Calculated properties

Crystal & Symmetry & Theory & Surface energy σ [J m⁻²] \\
\hline
B$_{2}$FeMn (001) & Amm2, No. 38 & r2SCAN & 2.55 \\